DFT results

Formula  System  Functional  Remark  Passivation reaction energy (negative if exothermic) exchanging atoms with Ge and α-Ga (Fermi level at mid-gap of GaN) [eV]
gallium dangling bond bonded to three N with Ge substituted for the gallium atom, near the interface of Si<sub>3</sub>N<sub>4</sub> on the polar faces of GaN  0.6 Å deep in GaN, interface 1, Ga-face (0001) GaN/Si<sub>3</sub>N<sub>4</sub>  HISS  one site in one model; a hybrid's energy for a metal is a doubtful reference; not checked against measurements  1.13